Calculated properties

Crystal, Symmetry, System, Functional, Remark, Result
"the aqueous conversion of [Cu(C3H6NO3)(H2O)4]⁺ (octahedral, doublet, ligand bound by 1 amine N and 1 carboxyl O, protonated at alcohol O) to [Cu(C3H6NO3)(H2O)2]⁺ (square pyramidal, doublet, ligand bound by 1 alcohol OH, 1 amine N and 1 carboxyl O, protonated at coordinated alcohol O)", -, "balanced by liquid water; ligand, in any protonation state: L-serinate", r²SCAN-D4/SMD//B3LYP-D4 with no outer waters, not checked against measurements, standard free energy change ΔG° at 25 °C 5.7 kJ mol⁻¹
non-crystalline Ga-Zn oxide of metal composition Ga:Zn = 1:2, -, "O atom (bonded to 4 Zn; 2.94 Å from the defect) at an O vacancy holding one H (charge +1; as H on metal; the missing O was bonded to 4 Zn; nearest metals Zn at 1.8 Å, Zn at 2.0 Å, Zn at 2.5 Å, Zn at 3.0 Å and Ga at 3.0 Å)", DFT-r2SCAN, "not checked against measurements; a learned potential made the glass; without the cell's charged background, about 0.2 eV higher per unit of positive charge; with the core hole its sign may differ", initial-state chemical shift of the O 1s binding energy from its mean in the defect-free film -0.23 eV; initial-state O 1s core-level shift (CLS) from the same atom's binding energy in the pristine structure -0.13 eV
the aqueous cleavage of the Si-Cl bond of SiH3-Cl by HF, -, "3 further explicit waters, etchant at 1 mol/L, associative path", ωB97M-V/SMD//B3LYP-D4, "this method missed its lab check; the change with temperature is unreliable; rough, as its top isn't a saddle", "free energy of activation ΔG_act (80 °C, max. rise from reactants or any prior minimum) 42.7 kJ mol⁻¹; log10 of the reaction rate per bond in 1/s from the Eyring equation at 80 °C with 1 M etchant 6.6"
PF₂ adspecies on the Si-terminated (011) surface of IrSi (cell axes b < a < c), -, -, rev-vdW-DF2, -, adsorbate net charge from Bader charge analysis 0.12 e; adsorption-induced work function change at a coverage of one adsorbate per 1.57 nm² 0.04 eV; highest-frequency harmonic mode of the adsorbate 813 cm⁻¹
"ZrO₂ (polar orthorhombic, No. 29) doped with Y on 12.5% of cation sites and F on 6.25% of anion sites", -, "0 GPa, one Zr₂₈Y₄O₆₀F₄ quasirandom supercell, lowest of the unconstrained ferroelectric switching paths found, 32 formula units", DFT (LDA), not checked against measurements, ferroelectric switching barrier 36.7 meV per formula unit
gaseous SiH(PMe3), -, name: hydrido(trimethylphosphine)silicon, ωB97M-V//ωB97X-D3(BJ), not checked against measurements, adiabatic EA 0.43 eV
antiparallel HfS₂/GaS heterobilayer with AbbA BaC stacking (HfS₂ on top), -, "stacking order: bottom → top, anions: uppercase, in-plane lattices: strained to match", optB86b-vdW, not checked against measurements; sensitive to the choice of valence shells, vdW gap d_vdW (atomic plane to atomic plane) 3.118 Å
a-SiO₂ slab with 4.1 surface OH per nm², -, "reaction [C11H19O2]* + Ru(tmm)(CO)3 → [C11H19O2]Ru(tmm)(CO)2* + CO (Ru(tmm)(CO)3 = tricarbonyl(trimethylenemethane)ruthenium) at a full inhibitor layer of 2,2,6,6-tetramethyl-3,5-heptanedione (enol) (bound by Hthd + OH* → C11H19O2* + H2O; 1.4 per nm²), lateral cell area: 1.45 nm²", ωB97M-V//r²SCAN+rVV10, not checked against measurements; one patch of a glass that a learned potential made; the reference layer relaxed to a lower form; the slab has a lower form, reaction energy from the separated reactants to the adsorbed products 1.19 eV; reaction energy between isolated reactants and isolated products 1.20 eV
amorphous Al₂O₃ surface with OH at an areal density of 7.2 nm⁻², -, "surface Al atom (bonded to 5 O, and to O of the adsorbate; 1.9 Å below the adsorbate-free surface's top heavy atom) beside intact adsorbed acetylacetone (enol), θ = 0.90 nm⁻²", HSE06 ΔSCF on r²SCAN+rVV10 geometries, "one small patch, and a learned potential made the glass; the surface is metastable, as it has a lower form; its calibration, in a metal, may not carry over", "Al 2p3/2 core ionization energy (relative to the vacuum level of the surface with no adsorbate, calibrated using one experimental peak) 79.93 eV"
low-density a-InGaZnO₄ model with ρ = 5.53 g·cm⁻³, -, "O atom (bonded to 1 In, 1 Ga and 2 Zn; to 1 In, 2 Ga and 2 Zn without the defect; 3.99 Å from the defect) at an O vacancy (charge +2; the missing O was bonded to 3 In; nearest metals In at 2.3 Å, In at 2.4 Å, In at 3.0 Å, Ga at 3.5 Å and In at 3.6 Å)", HSE06 on r²SCAN geometries, "such values missed their lab check; a learned potential made the glass; includes a lasting rearrangement of the glass; the sign means little, as η is near 1", ¹⁷O C_Q 2.03 MHz
dissociation of adsorbed AlHCl₂ into adsorbed AlHCl and Cl on the Al/Co-terminated CoAl(110) surface, -, -, optB88-vdW//rev-vdW-DF2, the same calculation in rev-vdW-DF2 missed its lab check, forward activation barrier from the adsorbed reactant 0.16 eV; saddle-point energy with respect to the gaseous reactant -2.51 eV
bimolecular gas-phase exchange MoI₄ + Si₂H₆ → MoHI₃ + SiH₃SiH₂I, -, -, PBE0-D3(BJ)//ωB97X-D3(BJ) (ωB97X-V for some structures), not checked against measurements, "ΔH‡ (298 K, triplet path, vs. separated reactants) 55.7 kJ mol⁻¹"
H₂PO₄⁻-mediated Si–N bond breaking in the SiF₃-N(SiH₃)₂ cluster model of silicon nitride in water, -, "3 additional explicit waters, etchant concentration 1 mol/L, associative mechanism, alternative to the lowest-energy path located", PBE0-D3(BJ)/SMD//B3LYP-D4, this method missed its lab check; ωB97M-V's Si-N barriers are far below those from measured etch rates, "free energy of activation ΔG_act (25 °C, max. rise from reactants or any prior minimum) 43.8 kJ mol⁻¹"
"wurtzite Al₀.₉₂₆Mg₀.₀₃₇Zr₀.₀₃₇N, 180° domain wall, (101̄0) wall plane", -, "IDB* zigzag wall, one random alloy configuration, 216-site supercell", r²SCAN+rVV10, -, mean Al bond length inside a domain 1.894 Å; mean Mg bond length inside a domain 2.036 Å; mean Zr bond length inside a domain 2.047 Å; d_mean(Al) at the domain wall 1.889 Å; d_mean(Mg) at the domain wall 2.043 Å; d_mean(Zr) at the domain wall 2.047 Å
NH₂NH(ads) → NHNH(ads) + H(ads) on the Ni(111) surface, -, -, rev-vdW-DF2, not checked against measurements, ΔE of reaction with adsorbates at infinite separation 0.12 eV
amorphous gallium zinc oxide (1:1 Ga:Zn) with one O replaced by N, -, "O site, d(Ga–O) = 1.88, 1.88, 1.97 Å in the defect-free cell", HISS, "a learned potential made the glass; not checked against measurements, and a related check on crystals missed; one site in one model", reaction energy ΔE for V_O (charge 0) + ½N₂ → filled site (charge -1) with E_F at the conduction band minimum (negative if favourable) -1.96 eV; reaction energy ΔE for V_O (charge +2) + ½N₂ → filled site (charge -1) with E_F at the conduction band minimum (negative if favourable) -3.44 eV
a-Al₂O₃/a-InGaZnO₄ stack, -, Al atom (bonded to 4 O at 1.72 to 1.78 Å; 3.4 Å from the defect's centre; 0.9 Å into the amorphous InGaZnO4 from the interface) at an O vacancy with added 2 F (charge 0; 0.5 Å into the amorphous Al2O3 from the interface) in a stack, HSE06 ΔSCF, atoms' shifts narrowly missed their lab check; one small model of the interface; includes a wider rearrangement of the stack; atoms move off their sites; the frozen core made Al's shifts 12% off in test molecules; the band offset between the layers probably has the wrong sign, Al 2p chemical shift from the average binding energy in the bulk-like region of the amorphous Al₂O₃ in the absence of the defect -0.39 eV
CoPZr, #62, "structure optimized with r2SCAN, axes chosen so that c > a > b", r²SCAN+SOC, -, "ρ₀λ product along a (constant mean free path approximation) 181 ×10⁻¹⁶ Ω m²; b-axis ρ₀λ figure of merit in the constant-mean-free-path approximation 93.2 ×10⁻¹⁶ Ω m²; ρ₀λ product along c (constant mean free path approximation) 133 ×10⁻¹⁶ Ω m²; resistivity × mean free path (constant MFP, based on direction-averaged conductivity) 126 ×10⁻¹⁶ Ω m²"
Cl atom adsorbed on the clean Ag(111) surface, -, θ = 0.87 nm⁻², r²SCAN+rVV10, -, "substrate deformation energy E_def,sub 0.06 eV; interaction energy (E_int) of the distorted fragments, adsorbate and surface -3.41 eV; dispersion component of the adsorption energy from the nonlocal correlation functional -0.17 eV; change in vibrational zero-point energy (ZPE) due to adsorption 0.02 eV; largest harmonic wavenumber of the adsorbed species 223 cm⁻¹"
reaction SbO₂F(g) → SbO₂(g) + F(g), -, -, ωB97M-V//ωB97X-D3(BJ), "not checked against measurements; unsure, as CCSD(T) disagrees", BDE(0 K) 3.56 eV
fcc Cu(001) / bcc Mo(001) junction, -, "written bottom/top, 8:5 surface unit cells matched, mismatch strain up to 0.8%, each crystal twisted by 18° from the previous one (close-packed rows)", DFT-r2SCAN, an idealized interface, "electrons lost per unit area by the lower Cu (Bader analysis, negative if gained) -3.4 e/nm²; areal Bader charge density of the top Mo 3.4 e/nm²"
ferroelectric LiNbO3, R3c, Ga on Li's site, DFT-r2SCAN, -, Bader charge of the Ga atom in charge state +2 2.02 e
clean Si(001)-(2×1) under +1.5% biaxial strain, -, "reaction Ga (adatom) + Si (top layer) → Ga (top layer) + Si (adatom) (an adatom's exchange into the top layer), 2.44 nm² slab cell", r²SCAN+rVV10, a bare dimer is flat rather than buckled in some state; on this stretched face a flat dimer may be lower, difference in zero-point energy between products and reactants (products minus reactants) 0.00 eV
gaseous CHCl, -, name: chloromethylene, ωB97X-D3(BJ), a ground state's spin is unsure, Hirshfeld atomic charge of C -0.09 e; Hirshfeld atomic charge of H 0.05 e; Hirshfeld atomic charge of Cl 0.04 e
the reaction CH3OH* → CH3* + OH* on Al/Ni-terminated NiAl(110), -, -, RPBE//rev-vdW-DF2, not checked against measurements, ΔE of reaction with adsorbates at infinite separation -0.08 eV
HfSiO4, I41/amd, "vacancy of O next to a vacancy of O, charge -3, spin 1/2, about C1 symmetry, nucleus: O with 1 Si at 1.62 Å and 2 Hf at 2.17 to 2.36 Å, 3.7 Å from the atom with the most spin", DD-PBE0 on HSE06 geometries, -, isotropic part of the ¹⁷O hyperfine tensor -13.5 MHz; ¹⁷O anisotropic HFCC A_aniso (A∥ = A_iso + 2A_aniso) -1.68 MHz; net spin within the atom's Voronoi cell 0.030 electrons
amorphous form of Ga₂O₃, -, "13 non-hydroxyl O atoms (those within 4 Å of the defect) at interstitial H (charge -1; as a hydroxyl; nearest metals Ga at 2.4 Å, Ga at 2.4 Å, Ga at 2.8 Å, Ga at 3.2 Å and Ga at 3.4 Å)", DFT-r2SCAN, "not checked against measurements; a learned potential made the glass; metals trap two of the electrons, and in HSE06 such forms are almost never as stable as charge +1; includes a lasting rearrangement of the glass; without the cell's charged background, about 0.2 eV higher per unit of positive charge", average initial-state O 1s BE shift vs. the same atoms in the defect-free cell -0.32 eV
gaseous Zn(EtCp), -, name: (ethylcyclopentadienyl)zinc, binary-encounter-Bethe (BEB) theory on Hartree-Fock orbitals with an ωB97M-V threshold, not checked against measurements, peak total electron-impact ionisation cross-section 18.9 Å²; electron energy at the ionization cross section maximum 74 eV
gaseous MoCp(NH2)2⁻, -, "triplet, anion of: diamido(cyclopentadienyl)molybdenum", r²SCAN-D4//ωB97X-D3(BJ), "the singlet is spin-contaminated, so the true gap may differ much; a ground state's spin is unsure", singlet–triplet electronic energy gap (E_S − E_T) 0.05 eV
amorphous In-Ga-Zn-O (In:Ga:Zn = 5:1:6), -, "In atom (neighbours O at 2.13, 2.14, 2.23, 2.23, 2.25 and 2.43 Å; nearest metal Zn at 3.29 Å; 3.11 Å from the defect) at interstitial H (charge 0; as H on metal; nearest metals Ga at 1.8 Å, Zn at 2.6 Å, Zn at 2.7 Å, Ga at 2.7 Å and In at 3.1 Å)", HSE06 on r²SCAN geometries, a learned potential made the glass; this form is never the stable one in HSE06, s-orbital spin population in the atom's PAW sphere -0.002 electrons; p-electron spin moment of the atom within its PAW sphere -0.002 electrons; atomic d spin population ρ_d within the PAW radius 0.000 electrons
oxidation of the Ge–Ge bond in the Ge model cluster GeF₃-GeH₃ by aqueous H₂O₂, -, multistep oxidation in 1 M etchant with 3 extra explicit solvent waters, ωB97M-V/C-PCM//B3LYP-D4, "this method missed its lab check; the change with temperature is unreliable; B3LYP-D4 and ωB97M-V disagree, so the saddle may be misplaced; ωB97M-V's barriers for Ge and SiGe are far above those from measured etch rates", log10 of the reaction rate per bond in 1/s from the Eyring equation at 80 °C with 1 M etchant -0.8
clean (1̄11)-oriented monoclinic HfO₂ surface, -, "Cl atom (in Cl3Hf; bonded to Hf) of the adsorbed product of the step HfCl4 → HfCl3* + Cl*, θ = 0.76 nm⁻²", r²SCAN on r²SCAN+rVV10 geometries, the product may have lower forms, "Bader charge on Cl in the ground state -0.59 e; Bader charge of Cl with the core hole (hole charge included) 0.12 e; ΔN_Bader of the adsorbate (core-hole state minus ground state, overestimates charge transfer) 0.23"